Simulation summary

When a defect pair of a B vacancy and O at the N position in BN [F-43m] (q = 0, S = 1, approx. C3v) is calculated with DD-PBE0 on HSE06 geometries, the total net spin on boron atoms is -0.03 electrons, the total net spin on nitrogen atoms is 2.02 electrons and the total net spin on oxygen atoms is 0.00 electrons.